Computed values

Q: What does RPA@PBEsol give for ordered Mn<sub>3</sub>Si<sub>0.5</sub>Ge<sub>0.5</sub> (P4/mmm, No. 123) (remark: doubtful: it includes the strain energy of another functional's geometry)?
A: The ΔH<sub>mix</sub> relative to Mn<sub>3</sub>Ge (Fm-3m) and Mn<sub>3</sub>Si (Fm-3m) is 13.48 meV per atom.